DFT results

## Ir5Ca2B4 (Fmmm)
OFR2 results
density of states within about 0.4 eV of the Fermi energy: 0.333 states/eV per atom

## CoYSi (P4/nmm), neutral silicon on the cobalt site (SiCo), 24-atom cell
HSE06 results
density of states within about 0.4 eV of the Fermi energy: 0.374 states/eV per atom
spin polarisation near the Fermi level: 8.43 %
total magnetization of the cell: 12.74 Bohr magnetons
largest local spin magnetic moment μ_spin: 1.608 Bohr magnetons